First-principles data

compound  case  functional  remark  result
an adlayer of atomic H on Al-terminated NiAl(100)  1.0 nm² cell  harmonic free energies on rev-vdW-DF2  not checked against measurements; rough, and ignores reactions  steady coverage at thermodynamic equilibrium under 10 Pa H2 at 200 °C 1.0 per nm²; steady coverage at thermodynamic equilibrium under 10 Pa H2 at 300 °C 0.0 per nm²; steady coverage at thermodynamic equilibrium under 10 Pa H2 at 400 °C 0.0 per nm²
an adlayer of atomic F on Mo/Si-terminated tetragonal MoSi2(110)  1.25 nm² cell  harmonic free energies on r2SCAN+rVV10//rev-vdW-DF2  not checked against measurements; rough, and ignores reactions; a lower bound, as no denser layer was counted  steady coverage at thermodynamic equilibrium under 10 Pa F2 at 200 °C 16.8 per nm²; steady coverage at thermodynamic equilibrium under 10 Pa F2 at 300 °C 16.8 per nm²; steady coverage at thermodynamic equilibrium under 10 Pa F2 at 400 °C 16.8 per nm²
NH3(ads) on Ni(111)  lateral cell area: 0.85 nm²  harmonic free energies on RPBE//rev-vdW-DF2  not checked against measurements; rough, and ignores reactions  steady coverage at thermodynamic equilibrium under 10 Pa NH3 at 200 °C 0.0 per nm²; steady coverage at thermodynamic equilibrium under 10 Pa NH3 at 300 °C 0.0 per nm²; steady coverage at thermodynamic equilibrium under 10 Pa NH3 at 400 °C 0.0 per nm²
NH3(ads) on Mo(321)  lateral cell area: 1.11 nm²  harmonic free energies on r2SCAN+rVV10//rev-vdW-DF2  rough, and ignores reactions  steady coverage at thermodynamic equilibrium under 10 Pa NH3 at 200 °C 0.9 per nm²; steady coverage at thermodynamic equilibrium under 10 Pa NH3 at 300 °C 0.0 per nm²; steady coverage at thermodynamic equilibrium under 10 Pa NH3 at 400 °C 0.0 per nm²